Q: What does LAK ΔSCF on r2SCAN geometries give for an O atom (of a hydroxyl; neighbours Ga at 2.02 Å (which has 5 O), Ga at 2.04 Å (6 O), Ga at 2.23 Å (5 O); H at 0.969 Å; 0.97 Å from the defect) at interstitial H (charge -1; as a hydroxyl; nearest metals Ga at 2.4 Å, Ga at 2.5 Å, In at 2.6 Å, Ga at 2.7 Å and In at 2.9 Å) in amorphous InGaZnO_x (In/Ga/Zn molar ratio 2/3/1) (remark: a learned potential made the glass; it may ionize in a larger cell; metals trap two of the electrons, and in HSE06 such forms are almost never as stable as charge +1; without the cell's charged background, about 0.2 eV higher per unit of positive charge)?
A: The O 1s chemical shift in binding energy, referenced to the average of all O sites in the defect-free film is 1.46 eV.

Q: What does r2SCAN+rVV10 give for perovskite (CaTiO3)_8 containing 1 Ca-site Sr and 1 Ti-site Zr (P1, one SQS, σij = 0) (remark: not checked against measurements)?
A: The effective CN of Sr atoms is 8.7, the maximum Sr displacement from the ideal position is 0.10 Å, the average Ti–ligand bond length is 1.953 Å, the smallest nearest-neighbor distance around Ti is 1.872 Å, the effective CN of Ti atoms is 5.8 and the maximum Ti displacement from the ideal position is 0.11 Å.